Within r²SCAN with HSE06 band edges, the In_{C} defect in 4H-silicon carbide in P6_3mc (on the 2b site with 4 Si neighbours at a mean 1.88 Å, in the growth that favours it most, with chemical potentials relative to the elements of 0 eV for In and -0.59 eV for C) (remark: not converged with the cell's size; not checked against measurements) is found to have a formation energy with Fermi level at valence band top (charge +2) of 6.38 eV, a formation energy with Fermi level at valence band top (charge +1) of 7.53 eV, a formation energy with Fermi level at valence band top (charge 0) of 9.31 eV, a formation energy with Fermi level at valence band top (charge -1) of 11.54 eV and a formation energy with Fermi level in mid gap of 9.10 eV.
The As_{Al} defect in ordered In0.125Al0.875N in Cm (an ordered alloy, on the 2a site with 4 N neighbours at a mean 1.91 Å, with chemical potentials relative to the elements of -0.78 eV for As and -3.06 eV for Al) was studied in r²SCAN with HSE06 band edges (remark: not checked against measurements), where its formation energy with Fermi level at valence band top (charge +2) equals -1.77 eV, its formation energy with Fermi level at valence band top (charge +1) equals 1.17 eV, its formation energy with Fermi level at valence band top (charge 0) equals 3.85 eV, its formation energy with Fermi level at valence band top (charge -1) equals 8.01 eV, its formation energy with Fermi level at valence band top (charge -2) equals 12.37 eV and its formation energy with Fermi level in mid gap equals 2.76 eV.